Computed values

Formula	Method	Average volume per atom [Å³ per atom]
CaFe2O4-type CaCo2O4	r²SCAN+rVV10	9.2